NbW2S3Se3, free-standing 2D crystal / GGA-PBEsol / density of states within about 0.2 eV of the Fermi energy 0.454 states/eV per atom
Ag3AuCu2Sn2 [Pm], +3% biaxial strain in the (010) plane / PBE+D3 / density of states within about 0.2 eV of the Fermi energy 0.263 states/eV per atom
Ba2GaTaO6 [P4/mmm] / GGA-PBE (remark: without LO-TO splitting) / highest phonon wavenumber at q = 0 (without LO–TO splitting) 684 1/cm
Pt8GeSi3 [P2/m], +1% biaxial strain in the (001) plane / GGA-PBEsol / a 4.143 Å / b lattice parameter 5.628 Å / c-axis lattice parameter 8.120 Å / calculated density 15.11 g cm⁻³ / average nearest-neighbour interatomic distance 2.454 Å / shortest Si nearest-neighbour distance 2.431 Å